Simulation summary

Compound  Symmetry  System  Functional  Remark  Surface formation energy [J m-2]
V2In  I4/mmm  (100) surface, 4.7 Å film  DFT (LDA)  doubtful: it includes the strain energy of another functional's geometry  2.12
Ni2CuAl(100)  I-4m2, no. 119  slab thickness = 5.3 Å  SevenNet-l3i5 (machine-learned potential)  -  2.00
V2MoMn  F-43m  (110) surface, 4.2 Å film  WC  doubtful: it includes the strain energy of another functional's geometry  3.12
Zr2Ta2Rh  I4/mmm  (110) surface, 4.7 Å film  DFT-r2SCAN  -  2.05